DFT results

Crystal, Space group, System, Theory, Remark, Result
tetragonal VCuGa₂, #123, "Va_Ga (q = 0) defect, 32-site supercell, all Δμ = 0 relative to the elemental phases", LDA, doubtful: it includes the strain energy of another functional's geometry, defect formation energy 1.91 eV
cubic Cs₂NaCrF₆, #225, "Va_Cs (q = 0) defect, 40-site supercell, all Δμ = 0 relative to the elemental phases", HSE06, doubtful: it includes the strain energy of another functional's geometry, defect formation energy 5.75 eV
trigonal Mg₄Zn₄S₇Se, #156, "Bi_Zn defect (site 4 of 4), substitution level 1/12", PBEsol, -, net spin moment of the cell 1 μB; largest spin moment on one atom 0.277 μB
Cd4STe3, Pmn21, -, LDA, -, shear modulus (Hill average) 15.52 GPa; Young's modulus (Hill average) 42.14 GPa; Poisson's ratio (Hill average) 0.357